Computed values

With r²SCAN, we obtain for K2ZnH4 [Pnma] a mean force-constant self-term for K of 29 N/m, a mean force-constant self-term for Zn of 177 N/m and a mean force-constant self-term for H of 60 N/m.
Calculations on Cs3Re3S4I4 [Fm-3m, no. 225] with r2SCAN+rVV10 yield a mean force-constant self-term for Cs of 22 N/m, a mean force-constant self-term for Re of 549 N/m, a mean force-constant self-term for S of 181 N/m and a mean force-constant self-term for I of 45 N/m.
Calculations on BaAg2 [P6/mmm] with r²SCAN yield a mean force-constant self-term for Ba of 45 N/m and a mean force-constant self-term for Ag of 49 N/m.
Calculations on SrBOF3 [P2_1/c, no. 14] with r²SCAN yield a mean force-constant self-term for Sr of 98 N/m, a mean force-constant self-term for B of 566 N/m, a mean force-constant self-term for O of 459 N/m and a mean force-constant self-term for F of 155 N/m.